Computed values

## orthorhombic WMo$_{3}$S$_{2}$Te$_{6}$ (space group Imm2, #44)
r2SCAN+rVV10 results
first-shell Mo bond distance (max.): 2.739 Å

## V2MoO8 (space group Cmm2), -1.5% uniaxial strain along [100]
DFT (r2SCAN) results
first-shell Mo bond distance (max.): 1.904 Å
mean transverse normal strain: 0.674 %

## monoclinic Mo$_{2}$Re$_{2}$S$_{5}$TeSe$_{2}$ (space group Pm, #6), +1% strain applied along the [100] axis
r2SCAN+D3(BJ) results
first-shell Mo bond distance (max.): 2.725 Å
mean transverse normal strain: -0.176 %

## Mo2Ag3Co3 (space group Amm2), -3% uniaxial strain along [010]
DFT-PBEsol results
first-shell Mo bond distance (max.): 2.876 Å
mean transverse normal strain: 1.142 %

## Mo2Co3Si4 (space group Imm2), +2.4% biaxial strain in the (001) plane
DFT (r2SCAN) results
first-shell Mo bond distance (max.): 2.408 Å
relative change in the (001) interplanar spacing: -1.900 %

## Mo4Ir2PtAg (space group Pmm2)
DFT (r2SCAN) results
first-shell Mo bond distance (max.): 2.880 Å

## B19 MoRh, -2.4% strain applied along the [100] axis
DFT (r2SCAN) results
first-shell Mo bond distance (max.): 2.806 Å
mean transverse normal strain: 0.708 %

## orthorhombic Ta$_{3}$MoSe$_{8}$ (space group Imm2, #44), -0.5% strain applied along the [100] axis
r2SCAN+D3(BJ) results
first-shell Mo bond distance (max.): 2.556 Å
mean transverse normal strain: 0.107 %